First-principles data

* luzonite Ga₃AlAs₄(331) surface in P-43m: DFT (r2SCAN) (remark: may be polar) surface energy 0.96 J/m²